Computed values

Compound  Space group  System  Method  Remark  Result
β-W  -  +1.5% biaxial strain in the (001) plane  GGA-PBEsol  -  DOS near EF (about ±0.2 eV) 0.319 states/eV per atom; energy relative to the unstrained structure 15.45 meV per atom; ⟨σ∥⟩ (tension positive) 10.02 GPa
MgScZr2N  P4/mmm, No. 123  -  GGA-PBEsol  -  DOS near EF (about ±0.2 eV) 0.479 states/eV per atom; Hill-averaged shear modulus GH 81.63 GPa; isotropic Young's modulus in the Voigt–Reuss–Hill (VRH) scheme 200.3 GPa; elastic constant C11 256.2 GPa; elastic constant C12 73.85 GPa; elastic constant C13 61.21 GPa
Zn4S3Se  P-4m2  -  GGA-PBEsol  -  calculated direct band gap 1.773 eV
Ba2Ca2IBr7  Cm, No. 8  on the lattice of Sr2Ca2IBr7  HSE06+D3(BJ)  -  lowest zone-center optical phonon frequency (negative if imaginary) 16.68 cm-1
Mg4BeCdTe6  Cm, No. 8  -  GGA-PBEsol  -  longitudinal acoustic velocity (polycrystalline average) 3.671 km s⁻¹; aggregate shear-wave velocity VS 1.795 km s⁻¹; Debye temperature ΘD from the average sound velocity 190.5 K
MnAu5  Cmmm, No. 65  -  HSE  -  atomic volume 17.4 A^3/atom
CaMnRhP2  I-4m2  +1% uniaxial strain along [100], other dimensions held  GGA-PBEsol  without LO-TO splitting  highest-frequency Γ mode without LO–TO splitting 393 cm-1
AuSn  I4/mmm, No. 139  -  HSE  -  DOS near EF (about ±0.4 eV) 0.414 states/eV per atom